With r²SCAN, we obtain for the Pd3Si-terminated Fe2P-type Pd2Si(0001) / 2.8 O atoms per nm² / Pd3Si2-terminated Fe2P-type Pd2Si(0001) junction (written bottom/top, close-packed rows ∥, the two leads aligned with each other) (remark: an idealized interface; a lower structure may exist) a mean Bader charge of the interlayer's O atoms of -1.55 e, a minimum O-Si distance of 1.62 Å and a minimum O-Pd distance of 2.27 Å.